TiN (titanium nitride) (Fm-3m), close-packed A-type ledge, whose riser is a square microfacet, on the (111) face (nitrogen termination), 1 ML step without reconstruction, from vicinal (335) (w_terrace = 9.5 Å), 2nd most stable step-edge termination at mid-range μ in PBEsol, CN_min = 3 (Ti), ΔN_N = −1.3 per period referenced to bulk and terraces by RPBE on rescaled PBEsol geometries (remark: the same calculation in r2SCAN+rVV10 missed its lab check; a single point with large forces left, so relaxing it would change the energy; the unreconstructed terrace may be unstable against steps) => step formation energy per period at chemical potentials midway between the elemental limits -642 meV, E_step per unit length (μ midway between the pure-element limits) -212.1 meV/Å, step formation energy per period in the Ti-rich limit (μ_Ti of pure Ti) -2688 meV, step formation energy per period in the N-rich limit (μ_N of pure N) 1404 meV
gas-phase electron-impact dissociative ionization e + MnCl3 → MnCl2⁺ + Cl + 2e by r2SCAN-D4//ωB97X-D3(BJ) (remark: not checked against measurements) => reaction threshold energy from thermochemistry at 0 K 12.46 eV
AlSb (F-43m), As on Al's site, neutral, 1e20 defects/cm³ by r2SCAN + T-matrix and Boltzmann transport (remark: this method missed its lab check) => avg. phonon-defect scattering rate (ΔM only, f = 0.5 THz) 0.011 ns⁻¹, avg. phonon-defect scattering rate (ΔM only, f = 1 THz) 0.26 ns⁻¹, avg. phonon-defect scattering rate (ΔM only, f = 1.5 THz) 3.9 ns⁻¹, avg. phonon-defect scattering rate (ΔM only, f = 2 THz) 13 ns⁻¹, avg. phonon-defect scattering rate (ΔM only, f = 3 THz) 7.5 ns⁻¹
Sr2TiO4 in the Ruddlesden-Popper structure, epitaxial (001) film at +2% misfit strain, I4/mmm symmetry, axes referred to the undistorted Ruddlesden-Popper cell, a ≤ b by r2SCAN+rVV10 (remark: not checked against measurements; functionals disagree on whether it's polar) => ionic dipole moment per unit volume from formal charges 0.0 μC cm⁻²
TiSi2 (Fddd), Pt on Ti's site, rich limits set by the pure elements or spontaneous vacancies, ignoring other compounds by PBEsol on r2SCAN geometries (remark: not checked against measurements) => Pt impurity formation energy in the Ti-rich limit, referenced to bulk Pt 1.20 eV, Pt impurity formation energy in the Si-rich limit, referenced to bulk Pt -0.81 eV
β-Ga2O3:Sb (C2/m) with [Sb] = 3.2×10²¹ cm⁻³ (8.33% of the Ga sites), charge-neutral periodic doping, site bonded to 6 oxygen atoms, cell fixed to the undoped r2SCAN lattice, dopant site symmetry m, no spin-orbit interaction by TASK on r2SCAN geometries (remark: not checked against measurements) => calculated average energy of the dopant-induced band in the gap above Ev 2.56 eV, calculated minimum energy E_min of the impurity-derived gap states (vs. VBM) 2.06 eV, calculated E_top − E_VBM for the impurity band in the gap 2.74 eV, occupied fraction of the impurity-derived gap states 100 %, Sb character of the in-gap impurity band 35 %, total projected weight of the in-gap impurity states on Sb's neighbors 55 %
short-circuited Re(0001)/Pca2_1-ZrO2(001)/Re(0001) heterostructure, monodomain layer 8 cation planes thick, abrupt junctions, hcp Re strained to be commensurate with it, P taken as the difference from cubic fluorite by r2SCAN+rVV10 (remark: not checked against measurements) => bulk ⟨Δz⟩ (mean out-of-plane polar cation–anion offset) 0.29 Å
N_O defect in a-In-Zn-O (In/Zn = 1/2), site: O, original first shell: 3 Zn at 1.92/1.99/2.06 Å + 1 In at 2.28 Å by HSE06 (relaxed in HSE06) (remark: a learned potential made the glass; not checked against measurements, and a related check on crystals missed; one site in one model) => reaction energy for filling the oxygen vacancy with ½N2 (charge state 0 → -1, Fermi level at the CBM, negative if favorable) 0.73 eV, reaction energy for filling the oxygen vacancy with ½N2 (charge state +2 → -1, Fermi level at the CBM, negative if favorable) 1.05 eV